Calculated properties

When monoclinic (P21/c) Hf0.5Zr0.5O2 with Ti on 6.25% of the cation sites (stress-free, one quasi-random Hf15Zr15Ti2O64 cell) is calculated with r²SCAN+rVV10 (remark: not checked against measurements), the shortest pseudocubic lattice parameter is 5.091 angstrom, the second-longest pseudocubic lattice parameter is 5.188 angstrom and the longest pseudocubic lattice parameter is 5.266 angstrom.

When the antipolar Pbca phase of Hf0.5Zr0.5O2 with 6.25% of the cations replaced by Gd, another 3.12% by Ti and 1.56% of the O atoms removed for charge compensation (cell and ions relaxed to zero stress, single Zr15Hf14Gd2TiO63 SQS cell) is calculated with r²SCAN+rVV10 (remark: not checked against measurements), the shortest pseudocubic lattice parameter is 5.045 angstrom, the second-longest pseudocubic lattice parameter is 5.073 angstrom and the longest pseudocubic lattice parameter is 5.254 angstrom.

When antipolar orthorhombic (Pbca) HfO2 with Mg on 9.38% of the cation sites and compensating vacancies on 4.69% of the O sites (stress-free, one quasi-random Hf29Mg3O61 cell) is calculated with PBEsol (remark: not checked against measurements), the shortest pseudocubic lattice parameter is 5.006 angstrom, the second-longest pseudocubic lattice parameter is 5.082 angstrom and the longest pseudocubic lattice parameter is 5.170 angstrom.

When tetragonal (P42/nmc) HfO2 with N on 3.12% of the anion sites and F on 3.12% of the anion sites (supercell of Hf32O60N2F2, σij = 0 for all components) is calculated with PBEsol (remark: not checked against measurements; the tetragonal cell is distorted, and is tetragonal only on average), the shortest pseudocubic lattice parameter is 5.054 angstrom, the second-longest pseudocubic lattice parameter is 5.085 angstrom and the longest pseudocubic lattice parameter is 5.182 angstrom.